{"compound": "amorphous Ta2O5 with 4.7 OH per nm²", "system": "inhibitor layer of trimethoxy(propyl)silane (bound by Si(nPr)(OMe)3 + H* → SiC5H13O2* + CH4O), 1.27 nm² cell", "method": "rev-vdW-DF2//r2SCAN+rVV10", "remark": "r2SCAN+rVV10 missed its lab check on layers' densities and losses; one patch of a glass that a learned potential made; the slab has a lower form", "differential reaction energy per molecule between coverages of 0 and 0.8 nm⁻² [eV]": -1.21, "differential reaction energy per molecule between coverages of 0.8 and 1.6 nm⁻² [eV]": -0.88, "differential reaction energy per molecule between coverages of 1.6 and 2.4 nm⁻² [eV]": -0.59}
{"compound": "silicon", "system": "single vacancy neighboring a substitutional carbon atom, charge -1, spin 1/2, about Cs symmetry, nucleus: Si with 4 Si at 2.36 Å, 5.91 Å from the atom with the most spin, mean of 2 alike", "method": "PBEsol on HSE06 geometries", "site spin magnetisation (Voronoi-cell integration) [electrons]": 0.016}
{"compound": "bare W(110)", "system": "reaction HfI4 → HfI3* + I* at a full inhibitor layer of 3-hexyne (bound by hexyne → C6H9* + ½ H2; 3.4 per nm²), less one molecule per cell,, 1.48 nm² cell", "method": "rev-vdW-DF2//r2SCAN+rVV10", "remark": "not checked against measurements", "adsorbed-product state energy with respect to the isolated reactants [eV]": -2.15}
{"compound": "reaction TiCpCl3* + Al(CH3)3* → Al(CH3)3Cl* + TiCpCl2* on Al-terminated Al3Ti(110)", "method": "harmonic transition-state theory on r2SCAN+rVV10//rev-vdW-DF2", "remark": "the same calculation in rev-vdW-DF2 missed its lab check on barriers; may include the slab's own magnetism; only an estimate, as no saddle converged", "log10 of the forward rate constant in s⁻¹ at 200 °C, per site at unit coverages": 4.8, "log10 of the forward rate constant in s⁻¹ at 300 °C, per site at unit coverages": 6.2, "log10 of the forward rate constant in s⁻¹ at 400 °C, per site at unit coverages": 7.1, "300 °C reverse rate constant per site at unit coverages, log10(k/s⁻¹)": 1.9}
{"compound": "OH-terminated amorphous TiO2 (4.1 OH nm⁻²)", "system": "reaction OH* + Hacac → acac* + H2O (Hacac = acetylacetone (enol)), 1.46 nm² cell", "method": "r2SCAN+rVV10", "remark": "one patch of a glass that a learned potential made", "q_B(reacting H, TS) from Bader charge analysis [e]": 0.66}
{"compound": "bare, unpassivated (110) RuAl", "system": "surface Ru atom (bonded to 6 Al and 4 Ru, and to 2 C of the adsorbate; 0.2 Å above the adsorbate-free surface's top heavy atom; one of 2 alike) beside reacted Cr(CO)6 (split into C5CrO5 (on Al and Ru) and CO (on Al and Ru)), coverage 1.00 per nm²", "method": "PBEsol ΔSCF on r2SCAN+rVV10 geometries", "remark": "its lab check passed, but had no case like this; other products may be lower", "E_B(Ru 3d5/2) − E_B(substrate Ru 3d5/2) [eV]": 0.48}
{"compound": "wurtzite AlN with Mg and Hf substituting for 12.5% and 12.5% of all cations, respectively, and occupying entire [0001] cation columns", "system": "stress-free, Al36Mg6Hf6N48 cell", "method": "r2SCAN+rVV10", "remark": "not checked against measurements", "a-axis lattice parameter [Å]": 3.206, "c [Å]": 4.992}
{"compound": "adsorbed C2H2 on Rh(111)", "method": "rev-vdW-DF2", "adsorption-induced change in zero-point energy [eV]": 0.07, "net adsorbate charge (Bader partitioning of the electron density) [e]": -0.29, "ΔWF on adsorption, 1.01 nm² per adsorbate [eV]": -0.37, "highest-frequency harmonic mode of the adsorbate [cm⁻¹]": 3025}
{"compound": "electron-impact cracking of FSO3H gas to SO2F⁺ + OH + 2e⁻", "system": "parent molecule: fluorosulfonic acid", "method": "B2GP-PLYP-D3(BJ)//ωB97X-D3(BJ)", "remark": "not checked against measurements", "thermochemical threshold at 0 K [eV]": 14.42}
{"compound": "reaction iPr-amd* → CH3CH(CH3)NC(CH3)NC(CH3)CH3* + H* on Al/Ni-terminated NiAl(110)", "system": "iPr-amd: N,N'-diisopropylacetamidinate", "method": "harmonic transition-state theory on optB88-vdW//rev-vdW-DF2", "remark": "the same calculation in rev-vdW-DF2 missed its lab check on barriers", "log10(k_1/s⁻¹), forward step, T = 200 °C": -0.3, "log10(k_1/s⁻¹), forward step, T = 300 °C": 1.9, "log10(k_1/s⁻¹), forward step, T = 400 °C": 3.4, "300 °C reverse rate constant per site at unit coverages, log10(k/s⁻¹)": 6.9}
{"compound": "gas-phase reaction Sn(NEtMe)4 + H2O → Sn(NEtMe)3(OH) + HNEtMe", "method": "ωB97M-V//PBE0-D3(BJ)", "remark": "not checked against measurements; the reactants first form a complex; the barrier from the reactants' complex may be much higher", "single-step enthalpy of the transition state relative to separated reactants at 298 K [kJ/mol]": -1.4, "activation Gibbs energy ΔG‡ at 298 K and 1 bar for a single step, with separated reactants as the zero of energy [kJ/mol]": 51, "activation Gibbs energy ΔG‡ at 500 K and 1 bar for a single step, with separated reactants as the zero of energy [kJ/mol]": 86, "activation Gibbs energy ΔG‡ at 700 K and 1 bar for a single step, with separated reactants as the zero of energy [kJ/mol]": 120}
{"compound": "Si vacancy defect on the CuAl2-type Hf2Si(101) surface terminated by both Hf and Si atoms", "system": "ideal cut, lowest-energy termination", "method": "PBEsol", "remark": "not checked against measurements; this ideal face wouldn't be stable in equilibrium", "E_f^eff at 300 °C (relative to stoichiometric bulk) [eV]": 1.36}
{"compound": "C-type lanthana", "system": "germanium-on-lanthanum substitution, on the 8a site with 6 O neighbours at a mean 2.45 Å", "method": "HSE06", "remark": "r2SCAN misplaces the host's 4f levels; the host's gap may be too narrow; this method missed its lab check", "trap level E_t − E_v (+1/-1) [eV]": 3.06, "trap depth E_c − E_t (+1/-1) [eV]": 1.89}
{"compound": "hydroxylated β-Ga2O3(010) (5.8 terminal and 5.8 bridging OH/nm²) after adsorption of 4.4 HF/nm²", "system": "1.37 nm² cell", "method": "r2SCAN+rVV10", "mean net atomic charge (Bader) of added F with 1 Ga neighbors [e]": -0.79, "average F-Ga distance for added F with 1 bonded Ga neighbors [Å]": 1.899}
{"compound": "gas-phase reaction Si2H6 → SiH3SiH + H2", "method": "PBE0-D3(BJ)", "remark": "the same calculation in ωB97M-V missed its lab check on main-group barriers; the saddle lies below the separated products", "activation enthalpy of an individual reaction step at 298 K [kJ/mol]": 201.0, "activation entropy of an individual reaction step at 298 K and 1 bar [J/(mol K)]": 21}
{"compound": "3C-silicon carbide", "system": "oxygen-on-carbon substitution, 3C polytype, charge +1, spin 1/2, about Td symmetry, nucleus: Si with 4 C at 1.87 to 1.89 Å, 3.09 Å from the atom with the most spin, mean of 12 alike", "method": "HSE06", "remark": "the cell is far too small for this state", "site spin magnetisation (Voronoi-cell integration) [electrons]": 0.010, "atomic p spin population ρ_p (PAW sphere) [electrons]": 0.002, "d-orbital spin population in the atom's PAW sphere [electrons]": 0.001}
{"compound": "a vacancy of O at the 180° domain wall on (100) in polar orthorhombic (Pca21) HfO2", "system": "with the tetragonal pattern kept and the polar layers in register, charge 0, defect at (0.25, 0.25, 0.25) of the non-polar parent's cell, 4-fold O site, one defect per 51 Å² of wall", "method": "r2SCAN+rVV10", "remark": "not checked against measurements", "defect energy offset between the two domains, magnitude [eV]": 0.003}
{"compound": "a-InGaZnO (In:Ga:Zn = 1:1:4)", "system": "O atom (bonded to 1 Ga and 2 Zn; 3.33 Å from the defect) at interstitial H (charge -1; as H on metal; nearest metals In at 1.8 Å, Ga at 2.4 Å, Zn at 2.6 Å, Zn at 2.7 Å and Ga at 3.3 Å)", "method": "r2SCAN", "remark": "not checked against measurements; a learned potential made the glass; usually not the lowest form at this charge; without the cell's charged background, about 0.2 eV higher per unit of positive charge; with the core hole its sign may differ", "initial-state O 1s binding energy relative to the average for oxygen in the defect-free film [eV]": -0.33, "initial-state ΔBE(O 1s) vs. the same atom without the defect [eV]": -0.06}
{"compound": "an isolated pair of neutral F and Mg atoms", "system": "lowest electronic state found, relative to the separate atoms", "method": "scalar-relativistic LDA", "remark": "not checked against measurements", "pair interaction energy at an interatomic distance of 1.5 Å [eV]": -4.399}
{"compound": "a-InGaZnO (In:Ga:Zn = 3:2:1)", "system": "Ga atom (bonded to 4 O; 3.39 Å from the defect) at an O vacancy (charge 0; the missing O was bonded to 2 In and 1 Zn; nearest metals In at 1.6 Å, In at 2.3 Å, Ga at 2.8 Å, Zn at 2.9 Å and Ga at 3.4 Å)", "method": "LAK on r2SCAN geometries", "remark": "such values missed their lab check; a learned potential made the glass", "gallium-71 quadrupolar coupling C_Q [MHz]": 8.9}
{"compound": "an extra Sb atom in amorphous Si3N4", "system": "Fermi level at mid-gap", "method": "HSE06 on r2SCAN geometries", "remark": "not checked against measurements; a learned potential made the glass; the guest binds to a flaw of the glass in some cells", "q of the most stable charge state [e]": 1}
{"compound": "iridium", "system": "substitutional tungsten atom", "method": "PBEsol", "remark": "this method missed its lab check", "trace of the relaxation volume tensor [Å³]": 1.3, "formation energy sensitivity to equibiaxial tensile strain in the (111) plane, ∂E_form/∂ε [meV/%]": -47, "slope of defect formation energy vs. axial tensile strain, uniaxial stress in the [100] direction [meV/%]": -14}
{"compound": "Zr2PdSb3", "space_group": "P-4m2", "system": "r2SCAN structure", "method": "r2SCAN+SOC + Boltzmann transport with a constant relaxation time", "remark": "the same calculation in r2SCAN missed its lab check on Hall coefficients for a constant mean free path; a component's sign depends on the scattering that is assumed; so anisotropic that a polycrystal's value can lie far from the mean", "low-field Hall coefficient R_0 for H ∥ a at T = 295 K [×10⁻¹⁰ m³/C]": 6.55, "ordinary Hall resistivity per unit field ρ_H/B at 295 K for weak B along c (negative for electron-like conduction) [×10⁻¹⁰ m³/C]": -0.602, "direction-averaged ordinary low-field Hall coefficient R_H at 295 K (negative for electrons) [×10⁻¹⁰ m³/C]": 4.17}
{"compound": "(10-14) MgCl2 surface", "system": "reaction Mg(CH3)2* → Mg vacancy + Mg(CH3)2(g) at a top Mg atom (originally bonded to 5 Cl), 1.56 nm² cell", "method": "RPBE//r2SCAN+rVV10", "remark": "not checked against measurements", "etch product desorption energy [eV]": 0.86}
{"compound": "clean Mo(110)", "system": "reaction MoO2Cl2 → MoOCl2* + O* at a full inhibitor layer of hexafluoroacetylacetone (enol) (bound by Hhfac → C5HO2F6* + ½ H2; 2.6 per nm²), 1.54 nm² cell, gas at 10 Pa", "method": "transition-state theory on rev-vdW-DF2//r2SCAN+rVV10", "remark": "not checked against measurements; from a constrained structure, not a true saddle; other bonds change too; the inhibitors move aside, over an unknown barrier; the rate leaves out the wait in a deeper state, so may be far too fast; the top may be a constrained point on the way into the layer; with estimated vibrations", "log10 of the net turnover frequency in s⁻¹ at 250 °C, neglecting competing reactions": -10.8, "log10 of the net turnover frequency in s⁻¹ at 400 °C, neglecting competing reactions": -8.5, "log10 of the net turnover frequency in s⁻¹ at 550 °C, neglecting competing reactions": -7.0}
{"compound": "indium gallium zinc oxide", "space_group": "R3m", "system": "silicon-on-zinc substitution, ordered model, charge +2, no free-carrier scattering, 1e20 defects/cm³", "method": "PBEsol (partly with r2SCAN force constants) + T-matrix and Boltzmann transport", "remark": "the same calculation in r2SCAN missed its lab check on dopants that give free carriers; the defect's scattering is probably a little low; the real, disordered material conducts heat much less well", "κ_lat perpendicular to c at 300 K [W/m·K]": 19.1, "κ_ph(300 K) along c [W/m·K]": 13.9}
{"compound": "ligand exchange between [Hf(OH)6]²⁻ and C2H4O2 in water (yielding [Hf(C2H3O2)(OH)5]²⁻ + H2O)", "system": "ligand, in any protonation state: acetate", "method": "r2SCAN-D4/SMD//B3LYP-D4 with 12 explicit outer waters", "remark": "not checked against measurements, and ωB97M-V/SMD's mean absolute error on binding constants is 1.8 log units; a structure keeps a stray imaginary mode", "log K value for the reaction at 25 °C": 6.3}
{"compound": "β-silicon nitride", "system": "carbon-on-silicon substitution neighboring an aluminum-on-silicon substitution, charge 0, spin 1/2, about C1 symmetry, nucleus: C with 3 N at 1.35 to 1.41 Å, part of the defect, 2.58 Å from the atom with the most spin", "method": "r2SCAN on HSE06 geometries", "remark": "in a test radical the isotropic part was over 25% off the all-electron value", "isotropic ¹³C hyperfine coupling constant [MHz]": 0.20, "dipolar part of the ¹³C hyperfine interaction, (A∥ − A_iso)/2 [MHz]": 0.75}
{"compound": "LaAl2Ge2", "space_group": "P-3m1", "system": "r2SCAN structure", "method": "r2SCAN+SOC + Boltzmann transport with a constant mean free path", "remark": "the same calculation in r2SCAN missed its lab check; so anisotropic that a polycrystal's value can lie far from the mean", "low-field Hall coefficient R_0 for H ∥ a at T = 295 K [×10⁻¹⁰ m³/C]": -7.58, "ordinary Hall resistivity per unit field ρ_H/B at 295 K for weak B along c (negative for electron-like conduction) [×10⁻¹⁰ m³/C]": -2.03, "direction-averaged ordinary low-field Hall coefficient R_H at 295 K (negative for electrons) [×10⁻¹⁰ m³/C]": -5.73}
{"compound": "the aqueous cleavage of the Si-N bond of SiH-NH at a corner of the cage Si4(NH)6, whose other corners bear H (a cluster model of silicon nitride) by acid hydrolysis with H3O⁺", "system": "3 further explicit waters, etchant at 1 mol/L, associative path", "method": "PBE0-D3(BJ)/SMD//B3LYP-D4", "remark": "this method missed its lab check; a structure keeps a stray imaginary mode", "second-intermediate free energy referenced to the free reactants (adduct, 25 °C) [kJ/mol]": -31.0}
{"compound": "reaction Al(CH3)(Cp)* → Al(Cp)* + CH3* on Al-terminated θ-CuAl2(001)", "method": "r2SCAN+rVV10//rev-vdW-DF2", "remark": "the same calculation in rev-vdW-DF2 missed its lab check; a bond is so stretched that an adsorbate may be little more than its pieces; the barrier may be far too high, as the path may not begin at the reactant's lowest pose; the path may not begin at the reactant's pose", "forward activation barrier from the adsorbed reactant [eV]": 0.48}
{"compound": "second transition state in the aqueous cleavage of the Si-Cl bond of Si(SiH3)3-Cl (a cluster model of silicon after a halogen's etch) by HO2⁻ (keeping its O-O bond)", "system": "3 further explicit waters, etchant at 1 mol/L, associative path; at this point: Si-Cl breaks and H transfer", "method": "ωB97M-V/SMD//B3LYP-D4", "Wiberg bond index of the Si–Cl bond to the leaving group": 0.17, "central Si atomic charge (IAO) [e]": 0.43, "IAO-derived partial atomic charge on the Cl being displaced [e]": -0.75}